Computed values

PBEsol on HSE06 geometries gives the magnesium-hydrogen pair (Mg(Hf)–H(i)) in HfZrO4 (Pc) (polar orthorhombic phase, Hf and Zr in alternate (001) planes, charge 0, spin 1/2, about C1 symmetry, nucleus: H with 1 O at 0.98 Å, 1 Mg at 2.14 Å and 1 Zr at 2.54 Å, part of the defect, 2.98 Å from the atom with the most spin) (remark: this charge is never the stable one) an isotropic ¹H HFCC a_iso of -0.32 MHz, a ¹H anisotropic hyperfine constant b (A∥ = a + 2b) of 1.76 MHz and a ∫(ρ↑ − ρ↓) dV over the atom's Voronoi cell of 0.000 electrons.

r2SCAN on HSE06 geometries predicts that the scandium-hydrogen pair (Sc(Zr)–H(i)) in monoclinic ZrO2 (charge +1, spin 1/2, about C1 symmetry, nucleus: H with 1 O at 0.98 Å and 1 Sc at 2.28 Å, part of the defect, 2.66 Å from the atom with the most spin) (remark: a lower, rearranged state exists) has an isotropic ¹H HFCC a_iso of 0.22 MHz, a ¹H anisotropic hyperfine constant b (A∥ = a + 2b) of 2.62 MHz and a ∫(ρ↑ − ρ↓) dV over the atom's Voronoi cell of -0.001 electrons.

r2SCAN on HSE06 geometries predicts that Be on B's site next to interstitial H in BN (F-43m) (charge -1, spin 1/2, about C3v symmetry, nucleus: H with 1 Be at 1.49 Å and 3 B at 1.62 Å, part of the defect and with the most spin) (remark: this charge is never the stable one) has an isotropic ¹H HFCC a_iso of 1280 MHz, a ¹H anisotropic hyperfine constant b (A∥ = a + 2b) of 1.37 MHz and a ∫(ρ↑ − ρ↓) dV over the atom's Voronoi cell of 0.469 electrons.

DD-PBE0 on HSE06 geometries predicts that the fluorine-hydrogen pair (F(O)–H(i)) in theta-Al2O3 (charge -1, spin 1/2, on the O site with 3 Al at a mean 1.83 Å, about C1 symmetry, nucleus: H with 2 Al at 1.65 to 1.66 Å, part of the defect, 2.86 Å from the atom with the most spin) (remark: this charge is never the stable one) has an isotropic ¹H HFCC a_iso of 9.90 MHz, a ¹H anisotropic hyperfine constant b (A∥ = a + 2b) of 4.35 MHz and a ∫(ρ↑ − ρ↓) dV over the atom's Voronoi cell of 0.032 electrons.

HSE06 gives the vacancy-hydrogen pair (V(O)–H(i)) in ZrSiO4 (I41/amd) (charge -2, spin 1/2, about C1 symmetry, nucleus: H with 2 Zr at 1.87 to 2.02 Å, 1 Si at 2.01 Å and 1 O at 2.12 Å, part of the defect, 1.87 Å from the atom with the most spin) an isotropic ¹H HFCC a_iso of -12.9 MHz, a ¹H anisotropic hyperfine constant b (A∥ = a + 2b) of -6.08 MHz, a ∫(ρ↑ − ρ↓) dV over the atom's Voronoi cell of 0.113 electrons, a l = 0 projected spin population in the atom's PAW sphere of -0.003 electrons and a net p-electron spin within the atom's projector augmented-wave sphere of 0.002 electrons.

r2SCAN on HSE06 geometries predicts that Ti on Hf's site next to interstitial H in HfSiO4 (I41/amd) (charge 0, spin 1/2, about C1 symmetry, nucleus: H with 1 O at 0.98 Å, part of the defect, 2.42 Å from the atom with the most spin) has an isotropic ¹H HFCC a_iso of 1.97 MHz, a ¹H anisotropic hyperfine constant b (A∥ = a + 2b) of 5.99 MHz and a ∫(ρ↑ − ρ↓) dV over the atom's Voronoi cell of 0.009 electrons.

HSE06 gives the beryllium-hydrogen pair (Be(Ga)–H(i)) in monoclinic Ga2O3 (charge +1, spin 1/2, on the Ga site with 4 O at a mean 1.84 Å, about C1 symmetry, nucleus: H with 1 O at 0.97 Å, part of the defect, 3.14 Å from the atom with the most spin) an isotropic ¹H HFCC a_iso of -0.48 MHz, a ¹H anisotropic hyperfine constant b (A∥ = a + 2b) of 1.97 MHz and a ∫(ρ↑ − ρ↓) dV over the atom's Voronoi cell of 0.001 electrons.

DD-PBE0 on HSE06 geometries predicts that the aluminum-hydrogen pair (Al(Mg)–H(i)) in MgO (Fm-3m) (charge +1, spin 1/2, about Cs symmetry, nucleus: H with 4 Mg at 1.84 to 1.91 Å and 4 O at 1.91 to 1.98 Å, part of the defect and with the most spin) (remark: this charge is never the stable one) has an isotropic ¹H HFCC a_iso of 1234 MHz, a ¹H anisotropic hyperfine constant b (A∥ = a + 2b) of 1.75 MHz and a ∫(ρ↑ − ρ↓) dV over the atom's Voronoi cell of 0.521 electrons.

PBEsol on HSE06 geometries gives Mg on C's site next to interstitial H in C (Fd-3m) (charge 0, spin 1/2, about Cs symmetry, nucleus: H with 1 C at 1.04 Å and 1 Mg at 1.56 Å, part of the defect, 2.41 Å from the atom with the most spin) an isotropic ¹H HFCC a_iso of -1.50 MHz, a ¹H anisotropic hyperfine constant b (A∥ = a + 2b) of -3.14 MHz and a ∫(ρ↑ − ρ↓) dV over the atom's Voronoi cell of 0.014 electrons.

PBEsol on HSE06 geometries gives the nitrogen-hydrogen pair (N(P)–H(i)) in cubic InP (F-43m) (charge 0, spin 1/2, about C3v symmetry, nucleus: H with 1 N at 1.03 Å, part of the defect, 2.32 Å from the atom with the most spin) an isotropic ¹H HFCC a_iso of -10.9 MHz, a ¹H anisotropic hyperfine constant b (A∥ = a + 2b) of 15.2 MHz and a ∫(ρ↑ − ρ↓) dV over the atom's Voronoi cell of 0.180 electrons.

HSE06 predicts that the fluorine-hydrogen pair (F(O)–H(i)) in C-type Y2O3 (charge -1, spin 1/2, about C1 symmetry, nucleus: H with 4 Y at 2.30 to 2.43 Å, 1 F at 2.48 Å and 4 O at 2.55 to 2.63 Å, part of the defect, 4.5 Å from the atom with the most spin) has an isotropic ¹H HFCC a_iso of 0.21 MHz, a ¹H anisotropic hyperfine constant b (A∥ = a + 2b) of 0.37 MHz and a ∫(ρ↑ − ρ↓) dV over the atom's Voronoi cell of 0.000 electrons.